First-principles data

| formula | symmetry | functional | result | experimental value |
|---|---|---|---|---|
| NiCs2Cl5 | P4/mmm, No. 123 | r2SCAN+U+rVV10 | ρ_calc 3.35 g/cc; ΔE vs. competing phases 79 meV/atom | - |
| Pb2TeO6 | P312, No. 149 | r2SCAN | ρ_calc 7.65 g/cc; cohesion energy 3.90 eV per atom | - |
| M'-lutetium tantalate | P2/c, No. 13 | r2SCAN | ρ_calc 9.74 g/cc; ΔE vs. competing phases -63 meV/atom | LuTaO4 (phase not stated): density 9.75 g/cm³ |
| WVGaO7 | Pm, No. 6 | PBE | ρ_calc 2.22 g/cc; ΔE vs. competing phases 69 meV/atom; cohesion energy 5.91 eV per atom | - |